First-principles data

Crystal  Symmetry  Functional  Volume [Å³ per atom]
ordered Cs0.5K0.5Si  C2/c  r2SCAN+rVV10  35.0
CeCoGe2  Cmcm  r2SCAN meta-GGA  18.5
GaLuO3  P63cm  r2SCAN meta-GGA  11.8
Al2Mg12Zn7  P-3  r2SCAN meta-GGA  18.6
chalcopyrite cadmium silicon arsenide  I-42d  r2SCAN meta-GGA  23.9
S38Ta6V13W  P-3  r2SCAN meta-GGA  19.2
Bi26ThTe11Se8S3  R3  vdW-DF-cx  31.8
Ba2Cs2Nb2O10Ti  Cmce  r2SCAN meta-GGA  16.9